First-principles data

[r2SCAN] nitrogen substituting for oxygen in amorphous InGaZnO4 generated with a cooling rate of 3 K/ps, oxygen position formerly bound to one gallium (1.85 Å) and three zinc atoms (2.03, 2.07, 2.09 Å) (remark: a learned potential made the glass; not checked against measurements, and a related check on crystals missed; a single hole may be bound too weakly; one site in one model; includes a lasting rearrangement of the glass): transition level below conduction band (+1/0) = 0.54 eV, transition level below conduction band (0/-1) = 0.80 eV, transition level above valence band (+1/0) = 1.01 eV, transition level above valence band (0/-1) = 0.74 eV
[r2SCAN] O-vacancy defect in a-In-Ga-Zn-O of metal composition In:Ga:Zn = 2:1:3 (atomic), 162-atom supercell, sample 4 (remark: a learned potential made the glass; not checked against measurements; the RPA puts such levels lower in energy; corrected for the glass's own relaxation): transition level below conduction band (+2/0, between each charge's most stable site) = -0.68 eV